Calculated properties

H₄NF-I was studied in DFT (LDA), where its average electron effective mass equals 0.58 mₑ.
Within DFT-PBEsol, monoclinic K₄AgAuSbAs (space group #8) (under biaxial strain of -0.75% in the (001) plane) is found to have an average electron effective mass of 0.32 mₑ.
tetragonal SiGeO₄ (space group #109) was studied in DFT-r2SCAN, where its average electron effective mass equals 0.36 mₑ.
Within DFT-PBE, β-silicon nitride (under biaxial strain of -0.75% in the (0001) plane) is found to have an average electron effective mass of 0.50 mₑ. Experimentally, Si3N4 (amorphous) has an electron mass of 0.5 m_e (film, approximate value).
Sc3GaN4 (space group R-3m) was studied in LDA (VWN), where its average electron effective mass equals 0.33 mₑ.
cubic K₂BiNbO₆ (space group #225) was studied in DFT-r2SCAN, where its average electron effective mass equals 0.24 mₑ.
monoclinic TaNbO₅ (space group #10) (under biaxial strain of +0.5% in the (100) plane) was studied in DFT-PBEsol (remark: doubtful), where its average electron effective mass equals 0.64 mₑ.
Within rev-vdW-DF2, monoclinic Ge₄SSe₂Te (space group #6) (under biaxial strain of -1% in the (001) plane) is found to have an average electron effective mass of 0.23 mₑ.
wurtzite magnesium telluride (space group #186) (under biaxial strain of -3% in the (101̄0) plane) was studied in DFT-PBE, where its average electron effective mass equals 0.17 mₑ.
AlCl3 (space group C2/m) (at 4 GPa) was studied in PBE+D3(BJ), where its average electron effective mass equals 0.77 mₑ.
Cs2CdHgCl6 (space group Fm-3m) was studied in WC, where its average electron effective mass equals 0.18 mₑ.
Within r²SCAN+rVV10, WMo3Te8 (space group Imm2) (remark: doubtful) is found to have an average electron effective mass of 0.55 mₑ.
Within PBEsol+D3, triclinic H₂TeO₃ (space group #1) (under 5 GPa pressure) is found to have an average electron effective mass of 0.70 mₑ.
Within DFT-PBE, cryolite-type Na₃LuF₆ is found to have an average electron effective mass of 0.56 mₑ.
trigonal SnO₂ (stannic oxide) (space group #152) was studied in DFT-PBE, where its average electron effective mass equals 0.37 mₑ. Experimentally, SnO2 (P42/mnm) has an electron mass of 0.3 m_e (density-of-states).
rhombohedral LiCd₅O₃F₅ (space group #160) was studied in PBE+D3(BJ), where its average electron effective mass equals 0.26 mₑ.
Within GLLB-SC, monoclinic HfZrTi₂S₈ (space group #6) is found to have an average electron effective mass of 0.49 mₑ.
Sc3TaO7 (space group C2221) (+1% biaxial strain in the (001) plane) was studied in DFT-PBE, where its average electron effective mass equals 1.58 mₑ.
Within DFT-r2SCAN, ZrSiC2 (space group P63mc) is found to have an average electron effective mass of 0.50 mₑ.
Within DFT-r2SCAN, monoclinic MgCd₃ZnTe₅ (space group #8) is found to have an average electron effective mass of 0.12 mₑ.
Within r²SCAN+rVV10, K2TaNbO6 (space group C2) (remark: doubtful) is found to have an average electron effective mass of 2.43 mₑ.
Within GLLB-SC, trigonal CdZnTe₂ (space group #156) is found to have an average electron effective mass of 0.09 mₑ.
Within DFT-r2SCAN, a 2D form of WSSe (+4% uniaxial strain along the shortest lattice vector) is found to have an average electron effective mass of 0.29 mₑ.
Within DFT-PBEsol, cubic NaBaTiBiO₆ (space group #216) is found to have an average electron effective mass of 0.35 mₑ.
Sc3In2AlN6 (space group P3m1) was studied in DFT-PBEsol, where its average electron effective mass equals 0.37 mₑ.
tetragonal LiTaO₃ (lithium tantalate) (space group #127) was studied in optB88-vdW, where its average electron effective mass equals 0.46 mₑ.
monoclinic GeSi₂O₆ (space group #5) (under uniaxial strain of -3% in the [100] direction, other dimensions fixed) was studied in DFT-PBEsol, where its average electron effective mass equals 0.52 mₑ.
tetragonal AlGe₂TaO₆ (space group #123) was studied in DFT-PBE, where its average electron effective mass equals 0.24 mₑ.
Within WC, monoclinic Y₂GeSiO₇ (space group #8) (-1% strain applied along the [001] axis) is found to have an average electron effective mass of 0.47 mₑ.
A 2D form of Sb₄Se₃Te₃ was studied in DFT (LDA) (remark: doubtful: the gap is so narrow that the bands may be inverted), where its average electron effective mass equals 0.10 mₑ.
Within DFT-PBEsol, rhombohedral Al₂SbAs (space group #160) is found to have an average electron effective mass of 0.10 mₑ.
monoclinic K₄AgAlSn₂ (space group #12) was studied in revPBE, where its average electron effective mass equals 0.31 mₑ.